First-principles data

cubic silicon [Fd3̄m], As dopant on the Si lattice site at the Shockley partial with 90° between its line and Burgers vector, Burgers vector 1/6⟨112⟩, line along ⟨110⟩, glide plane (111), core structure: glide set, with the single-period reconstruction, one defect per 15.4 Å of line / r2SCAN / shortest bond length of As at the dislocation core in the +1 charge state: 2.36 angstrom / Löwdin atomic charge of As at the dislocation core (defect charge state +1): 0.06 e / lowest-energy site to core center distance (q = +1): 3.7 angstrom / ΔV/V (Voronoi) of its most favorable site in the clean core (q = +1): -6.1 %